DFT results

formula, functional, result
"AlSb/InGaAs (In content 87.5%) interface, coherently strained to (001)-oriented InP0.75Sb0.25", HSE06+SOC, ΔEc (In0.875Ga0.125As relative to AlSb) -1.29 eV; ΔEv (AlSb relative to In0.875Ga0.125As) 0.259 eV; calculated energy gap of AlSb 1.35 eV; calculated energy gap of In0.875Ga0.125As 0.320 eV
cubic YPt3(111)/tetragonal KAlF4(102) interface, r2SCAN+rVV10, closest atomic contact across the interface 2.27 Å; interface dipole Δ 1.20 eV